First-principles data

## GaN (P63mc) with Mg on 2.78% of the Ga sites (1.2×10²¹ cm⁻³), periodic array of neutral dopants, at the undoped r2SCAN lattice, no spin-orbit coupling
r2SCAN results
remark: not checked against measurements
calculated band gap of the undoped host: 2.327 eV

## hydrogen-doped P6₃mc ZnO with 2.08% substitution on the oxygen sublattice (8.8×10²⁰ dopant atoms/cm³), periodic array of neutral dopants, at the undoped r2SCAN lattice, site symmetry 3m, no spin-orbit coupling
HSE06 on r²SCAN geometries results
remark: not checked against measurements
calculated band gap of the undoped host: 2.513 eV

## ZnO:Ti (P63mc, [Ti] = 2.6×10²¹ cm⁻³, 6.25% of Zn sites), periodic array of neutral dopants, at the undoped r2SCAN lattice, no spin-orbit coupling
HSE06 on r²SCAN geometries results
remark: not checked against measurements
calculated band gap of the undoped host: 2.514 eV

## 2H-phase MoSe$_2$ (P63/mmc) with 2.08% As-for-Se substitution (dopant concentration 6.7×10²⁰ cm⁻³), bulk layered crystal, periodic array of neutral dopants, at the undoped r2SCAN+rVV10 lattice, no spin-orbit coupling
TASK on r²SCAN+rVV10 geometries results
remark: not checked against measurements
calculated band gap of the undoped host: 1.223 eV

## 4H-SiC (P63mc) with Te on 1.56% of the Si sites (7.6×10²⁰ cm⁻³), periodic array of neutral dopants, site beside 4 C (hexagonal), at the undoped r2SCAN lattice, site symmetry 3m, no spin-orbit coupling
HSE06 on r²SCAN geometries results
remark: not checked against measurements
calculated band gap of the undoped host: 3.136 eV

## In$_2$O$_3$ (cubic, Ia-3) with a substitutional Sn content of 9.5×10²⁰/cm³ (3.12% of In lattice sites), periodic array of neutral dopants, site beside 6 O, at the undoped r2SCAN lattice, site symmetry -3, no spin-orbit coupling
HSE06 on r²SCAN geometries results
remark: not checked against measurements
calculated band gap of the undoped host: 2.587 eV

## SnO2 (P42/mnm) with H on 1.56% of the O sites (8.6×10²⁰ cm⁻³), periodic array of neutral dopants, at the undoped r2SCAN lattice, no spin-orbit coupling
r2SCAN results
remark: not checked against measurements
calculated band gap of the undoped host: 1.787 eV

## SiGe (F-43m) at a substitutional B doping level of 8.7×10²⁰ cm⁻³ (Ge-site dopant fraction x = 3.7%), ordered alloy, periodic array of neutral dopants, at the undoped r2SCAN lattice, no spin-orbit coupling
r2SCAN results
remark: not checked against measurements
calculated band gap of the undoped host: 0.774 eV

## Ge-doped 3C-SiC (F-43m, 4.5×10²⁰ cm⁻³, 0.926% of C sites substituted), periodic array of neutral dopants, at the undoped r2SCAN lattice, no spin-orbit coupling
r2SCAN results
remark: not checked against measurements
calculated band gap of the undoped host: 1.720 eV
calculated gap between the doped cell's filled and empty bands (at the sampled k-points): 1.355 eV

## Ge-doped 3C-SiC (F-43m, 7.6×10²⁰ cm⁻³, 1.56% of C sites substituted), periodic array of neutral dopants, at the undoped r2SCAN lattice, no spin-orbit coupling
LAK on r²SCAN geometries results
remark: not checked against measurements
calculated band gap of the undoped host: 2.134 eV
calculated gap between the doped cell's filled and empty bands (at the sampled k-points): 1.488 eV

## GaN:Si (P63mc, [Si] = 2.7×10²¹ cm⁻³, 6.25% of Ga sites), periodic array of neutral dopants, at the undoped r2SCAN lattice, no spin-orbit coupling
LAK on r²SCAN geometries results
remark: not checked against measurements
calculated band gap of the undoped host: 2.704 eV

## InGaZnO4 (R3m) with B on 25% of the In sites (3.1×10²¹ cm⁻³), crystal with Ga and Zn in separate layers, periodic array of neutral dopants, at the undoped r2SCAN lattice, site symmetry m, no spin-orbit coupling
HSE06 on r²SCAN geometries results
remark: not checked against measurements
calculated band gap of the undoped host: 2.996 eV

## tellurium-doped silicon (Fd-3m) with a substitutional dopant concentration of 9.2×10²⁰ cm⁻³ (1.85 at.%), periodic array of neutral dopants, at the undoped r2SCAN lattice, no spin-orbit coupling
r2SCAN results
remark: not checked against measurements
calculated band gap of the undoped host: 0.779 eV

## InP (F-43m) at a substitutional O doping level of 7.3×10²⁰ cm⁻³ (P-site dopant fraction x = 3.7%), periodic array of neutral dopants, at the undoped r2SCAN+rVV10 lattice, no spin-orbit coupling
HSE06 on r²SCAN geometries results
remark: not checked against measurements
calculated band gap of the undoped host: 1.406 eV

## monoclinic β-Ga$_2$O$_3$ (C2/m) with 1.67% of the O atoms replaced by F (9.5×10²⁰ cm⁻³), periodic array of neutral dopants, site beside 3 Ga (1 of them tetrahedral), at the undoped r2SCAN lattice, site symmetry m, no spin-orbit coupling
HSE06 on r²SCAN geometries results
remark: not checked against measurements
calculated band gap of the undoped host: 4.151 eV

## Al-substituted 4H-SiC (P63mc, 2.08% of Si atoms replaced, dopant density 1.0×10²¹ cm⁻³), periodic array of neutral dopants, site beside 4 C (hexagonal), at the undoped r2SCAN lattice, site symmetry 3m, no spin-orbit coupling
HSE06 on r²SCAN geometries results
remark: not checked against measurements
calculated band gap of the undoped host: 3.136 eV

## Ga-substituted 4H-SiC (P63mc, 2.78% of Si atoms replaced, dopant density 1.3×10²¹ cm⁻³), periodic array of neutral dopants, site beside 4 C (hexagonal), at the undoped r2SCAN lattice, site symmetry 3m, no spin-orbit coupling
HSE06 on r²SCAN geometries results
remark: not checked against measurements
calculated band gap of the undoped host: 3.137 eV

## zirconium-doped P6₃mc ZnO with 1.39% substitution on the zinc sublattice (5.9×10²⁰ dopant atoms/cm³), periodic array of neutral dopants, at the undoped r2SCAN lattice, no spin-orbit coupling
LAK on r²SCAN geometries results
remark: not checked against measurements
calculated band gap of the undoped host: 1.463 eV

## rhombohedral InGaZnO$_4$ (R3m) with S substituting for 6.25% of the O (3.1×10²¹ dopants per cm³), crystal with Ga and Zn in separate layers, periodic array of neutral dopants, site beside 1 Ga and 3 Zn, at the undoped r2SCAN lattice, site symmetry 3m, no spin-orbit coupling
LAK on r²SCAN geometries results
remark: not checked against measurements
calculated band gap of the undoped host: 1.981 eV

## 2H-MoTe2 (P63/mmc) with P on 6.25% of the Te sites (1.6×10²¹ cm⁻³), bulk layered crystal, periodic array of neutral dopants, at the undoped r2SCAN+rVV10 lattice, no spin-orbit coupling
r²SCAN on r²SCAN+rVV10 geometries results
remark: not checked against measurements
calculated band gap of the undoped host: 0.878 eV

## ZnO:Be (P63mc, [Be] = 1.2×10²¹ cm⁻³, 2.78% of Zn sites), periodic array of neutral dopants, at the undoped r2SCAN lattice, no spin-orbit coupling
r2SCAN results
remark: not checked against measurements
calculated band gap of the undoped host: 1.232 eV
calculated gap between the doped cell's filled and empty bands (at the sampled k-points): 1.289 eV

## In$_2$O$_3$ (cubic, Ia-3) with a substitutional Ge content of 9.5×10²⁰/cm³ (3.12% of In lattice sites), periodic array of neutral dopants, site beside 6 O, at the undoped r2SCAN lattice, site symmetry -3, no spin-orbit coupling
r2SCAN results
remark: not checked against measurements
calculated band gap of the undoped host: 1.647 eV

## Ge:Al (Fd-3m, 3.12 at.% substitutional, N_Al = 1.4×10²¹ cm⁻³), periodic array of neutral dopants, at the undoped r2SCAN lattice, no spin-orbit coupling, conduction band edge taken at L
TASK on r²SCAN geometries results
remark: not checked against measurements; the band edge that is followed isn't the host's outermost in this method
calculated band gap of the undoped host: 0.785 eV

## monoclinic β polymorph of Ga$_2$O$_3$ (C2/m) with Ga-site Hf doping (site fraction 4.17%, dopant density 1.6×10²¹/cm³), periodic array of neutral dopants, site beside 6 O, at the undoped r2SCAN lattice, site symmetry m, no spin-orbit coupling
TASK on r²SCAN geometries results
remark: not checked against measurements
calculated band gap of the undoped host: 4.058 eV